Calculated properties

Cs$_4$Pa$_3$Ge$_4$O$_{17}$ [C2/m, no. 12] by r²SCAN -> cell volume per atom 19.4 A^3/atom
AgCuIn$_2$Te$_2$Se$_2$ [C2, no. 5] by r²SCAN+rVV10 shifted to the HSE06 gap -> calculated absorption onset energy minus bandgap 0.04 eV, direct absorption edge (α = 10 μm⁻¹) 2.00 eV, direct contribution to the absorption coefficient at 589 nm 12 per μm, ideal solar cell efficiency η (thickness L = 0.5 μm, direct absorption) 24.5 %
PaCo$_2$Ni [P4/mmm, no. 123] by r²SCAN -> net spin moment 0.16 μB per atom
Hf2RuB2 [P4/mbm] by r²SCAN -> modulus of hydrostatic compression 229 GPa